Calculated properties

amorphous InGaZnO4 (cooled at 270 K/ps), O atom (bonded to 2 Ga; to 1 In and 2 Ga without the defect; 3.45 Å from the defect) at an O vacancy (charge +2; the missing O was bonded to 1 In and 2 Zn; nearest metals Zn at 2.6 Å, Zn at 2.7 Å, In at 3.1 Å, Zn at 3.5 Å and Ga at 3.6 Å); r²SCAN (remark: such values missed their lab check; a learned potential made the glass; includes a lasting rearrangement of the glass); ¹⁷O quadrupolar coupling constant C_Q 4.21 MHz; quadrupolar asymmetry parameter ηQ 0.63